Calculations on indium-doped wurtzite Al₀.₈₃Sc₀.₁₇N (12.5% of cation sites) (no applied stress, one quasirandom Al₃₄Sc₈In₆N₄₈ supercell, single-domain homogeneous reversal by way of the h-BN-type structure) with LDA (remark: the same calculation in r2SCAN+rVV10 missed its lab check; real films switch at far lower fields) yield an intrinsic coercive field from the maximum slope of the switching path, forward of 20.0 MV/cm and an intrinsic coercive field from the maximum slope of the switching path, backward of 20.6 MV/cm. With optB88-vdW//rev-vdW-DF2, we obtain for the reaction Ru(tmm)(CO)3* → Ru(tmm)(CO)2* + CO* on Ru(0001) precovered with 7.5 NH per nm² (1.59 nm² cell, tmm: trimethylenemethane) (remark: the same calculation in rev-vdW-DF2 missed its lab check on clean surfaces' barriers; the barrier may be too high, as the path starts above the reactants' lowest state; an earlier saddle may be higher) an activation barrier relative to the adsorbed reactant of 0.49 eV and a transition-state energy relative to the gas-phase reactant of -1.90 eV. Calculations on gaseous SI (name: sulfur monoiodide) with B2GP-PLYP-D3(BJ)//ωB97X-D3(BJ) yield an adiabatic ionization potential of 8.93 eV. Calculations on the removal of one surface atom as CuCl(g) on Cu(110) + 16.7 Cl/nm² (adsorbed on the bare surface) (surface unit cell of 0.72 nm²) with rev-vdW-DF2//r2SCAN+rVV10 (remark: not checked against measurements; a rebuilt layer, which a real surface needn't reach; an upper bound) yield a lowest-energy removal cost among the sites examined, any ligands taken off the surface of 2.64 eV. With PBE0-D3(BJ)//ωB97X-D3(BJ), we obtain for the gas-phase ion-pair formation e⁻ + Hf(NMe2)(OH) → Hf(NMe2)⁺ + OH⁻ + e⁻ (remark: not checked against measurements) a thermodynamic threshold (T = 0 K) of 9.80 eV. With PBEsol, we obtain for the band of the bend of OH bonded to two Al (the higher in wavenumber of 2 such; 4 modes per cell) at the reacting site before the step O-H* + Hf(OMe)4 → O-Hf(OMe)3* + MeOH on hydroxylated alpha-Al₂O₃ (0001) carrying 15.3 × 10¹⁴ bridging OH/cm² (1.4 nm² supercell) (remark: not checked against measurements) an infrared intensity I_⊥ (per cell, field perpendicular to the surface plane) of 31 km/mol. With RPBE on r2SCAN geometries, we obtain for slip along [100] on the (001) plane of hafnium disilicide (HfSi₂) (space group Cmcm, no. 63) (slip between adjacent atomic layers 1.82 Å apart, cell setting with c < a < b) (remark: not checked against measurements) a γ_us (normal relaxation only) of 1653 mJ/m². Calculations on the gas-phase reaction SbH2(OH) → SbH + H2O with transition-state theory on ωB97M-V//PBE0-D3(BJ) (remark: not checked against measurements; the products need a change of spin) yield a log10 k∞ (s⁻¹) at 200 °C of -9.5, a log10 k∞ (s⁻¹) at 300 °C of -5.5 and a log10 k∞ (s⁻¹) at 400 °C of -2.6. Calculations on an N atom (in C4H11NSi; bonded to 2 C and Si, and to Al of the surface) of reacted SiH3(NEt2) (split into C4H11NSi (on Al and Ru) and 2 × H (on Ru)) on clean RuAl(110) (surface concentration Γ = 1.00 nm⁻²) with r2SCAN ΔSCF on r2SCAN+rVV10 geometries (remark: its lab check passed, but had no case like this; other products may be lower) yield a N 1s core-level binding energy relative to E_F (calibrated against one experimental peak) of 398.37 eV. With PBEsol, we obtain for the I_P defect in zinc blende indium(III) phosphide (net charge +2 e) an onsite force constant Φ_ii of the iodine atom along any direction of 3.6 eV/Å². Calculations on an O vacancy (charge +1; the missing O was bonded to 2 In and 2 Zn; nearest metals Zn at 1.8 Å, In at 2.2 Å, In at 2.5 Å, Zn at 2.6 Å and Ga at 3.3 Å) in amorphous indium gallium zinc oxide with an atomic ratio of In:Ga:Zn = 1:1:2 with r2SCAN (remark: not checked against measurements; a learned potential made the glass; this form is never the stable one in HSE06) yield a root-mean-square width of the entire electron spin resonance spectrum arising from indium, gallium and hydrogen hyperfine interactions of 136.5 mT, an rms width of the whole ESR spectrum from In, Ga and H hyperfine coupling with the dominant nucleus omitted of 43.1 mT and a participation ratio P of the spin distribution (~160-atom cell, whole cell = 1) of 0.081. Calculations on the reaction Si-H* + Si2Cl6 → Si-Cl* + SiH(SiCl3)Cl2 on Si(100)-(2×1), with one H on each dimer atom (1.18 nm² cell, gas at 10 Pa) with transition-state theory on r2SCAN+rVV10 (remark: this method missed its lab check on sticking probabilities) yield an Arrhenius activation energy of the reaction from the adsorbed state at 250 °C of 1.50 eV, a log10 of the forward prefactor in s⁻¹ at 250 °C, with the adsorbed state as the initial state of 12.7, a log k (base 10, k in s⁻¹) for the surface reaction from the adsorbed state at 250 °C of -1.7, a log10 of the back-reaction rate constant in s⁻¹ at 250 °C of -0.9 and a decadic logarithm of the reaction probability per incident molecule at 250 °C of -15.5.